- amorphous InGaZnO4 (cooled at 270 K/ps), O atom (bonded to 1 Ga and 2 Zn; 3.65 Å from the defect) at interstitial H (charge +1; as a hydroxyl; nearest metals Zn at 2.3 Å, In at 2.5 Å, Zn at 2.8 Å, In at 2.9 Å and Zn at 3.1 Å): LAK on r2SCAN geometries (remark: such values missed their lab check; a learned potential made the glass) ¹⁷O NMR quadrupolar coupling parameter C_Q 4.50 MHz